Calculated properties

Formula, Symmetry, System, Theory, Remark, Result
MoReS4, -, two-dimensional crystal, DFT (PBEsol), -, average DOS within approximately ±0.2 eV of the Fermi level 0.512 states/eV per atom
GaAlN2, P4/mmm, +1.6% biaxial strain in the (001) plane, DFT (PBEsol), -, atomic volume 9.0 Å³ per atom
ordered W0.5Mo0.5O3, No. 139, biaxially strained by -1.5% in the (100) plane, SevenNet-l3i5 (machine-learned potential), -, total energy per atom referenced to zero strain 7.974 meV/atom; mean in-plane stress σ_∥ (positive = tensile) -6.060 GPa
TaMoSe3Te, -, "sheet, +2% biaxial strain in its plane", DFT (LDA), doubtful, work function φ 5.66 eV
Zr3CN, No. 161, biaxially strained by +1% in the (10-10) plane, DFT (PBE), -, calculated band gap E_g 0.00 eV
PtPdAu2, No. 10, -, EAM (force field), -, bulk modulus B_0 190 GPa
Pt3Te2, -, "two-dimensional crystal, isotropic in-plane strain of -1%", DFT (PBE), -, total energy per atom referenced to zero strain 3.283 meV/atom; average in-plane stress (tensile positive) -2.151 N/m
ordered Sn0.5Si0.5O2, No. 65, -, PW91+U, -, atomic volume 10.2 Å³ per atom